| compound | symmetry | system | method | remark | result |
|---|---|---|---|---|---|
| Cs(C2HO4)(C2H2O4)·2H2O | P-1 | (-121) surface, ending in O over O and H, from the bulk band edges | r²SCAN+rVV10 | - | conduction band minimum below the vacuum level 3.38 eV |
| galena (lead(II) sulfide) | Fm$\bar{3}$m | Ta in an interstitial position | r²SCAN+rVV10 with HSE06 band edges | further charges may be stable | trap level E$_{t}$ − E$_{v}$ (2+/1+) 0.80 eV; trap depth E$_{c}$ − E$_{t}$ (2+/1+) 0.00 eV; trap level E$_{t}$ − E$_{v}$ (1+/0) 0.80 eV; trap depth E$_{c}$ − E$_{t}$ (1+/0) 0.00 eV |
| AlCZr$_{3}$ | Cmcm | (001)-oriented surface, top layer Zr, then C | r²SCAN | - | work function 3.53 eV |
| BaMgPSbSr | Cmc2$_{1}$ | (130)-oriented surface, top layer Sr, then Mg | r²SCAN+rVV10 | - | outward displacement of the outermost Sr atoms relative to the slab centre -0.07 angstrom |
| chalcopyrite silver aluminium selenide | - | neutral vacant Al site, Al-rich limit | r²SCAN | - | E$_{form}$ 4.97 eV |
| ThCr2Si2-type As$_{2}$BaRh$_{2}$ | I4/mmm | (103)-oriented surface, top layer Rh, then As | r²SCAN | - | outward displacement of the outermost Rh atoms relative to the slab centre -0.35 angstrom |
| Ba$_{2}$O$_{5}$W | Pnma | (001)-oriented surface, top layer Ba, then O | r²SCAN | - | surface energy 0.48 J/m2 |
| LaPtSn | P$\bar{6}$2m | (10$\bar{1}$0)-oriented surface, top layer La, then Pt | r²SCAN | - | outward displacement of the outermost La atoms relative to the slab centre -0.17 angstrom |
| SnS1.744O0.256 | P-3m1 | random alloy | HSE | - | calculated E$_{gap}$ 2.55 eV |
| MnSe$_{8}$V$_{4}$ | F$\bar{4}$3m | (111)-oriented surface, top layer Mn, then Se, from the bulk band edges | r²SCAN | - | valence band maximum below the vacuum level 5.92 eV |
| Na$_{3}$Se$_{4}$Si | P2$_{1}$/c | vacant Na site, Wyck. 4e, frac. coords [0.43, 0.61, 0.48] | r²SCAN+rVV10 with HSE06 band edges | further charges may be stable | free-to-bound emission linewidth at 300 K (electron capture in charge state 0) 0.41 eV |
| CdMg$_{2}$O$_{3}$ | P$\bar{3}$m1 | - | r²SCAN | - | mean atomic volume 10.5 Å³ per atom |